First-principles data

We ran vdW-DF3-opt2 on Sn2Ge3Te5 (space group Cm) (remark: doubtful: it includes the strain energy of another functional's geometry) and found that its ΔEf is -0.2 eV atom⁻¹.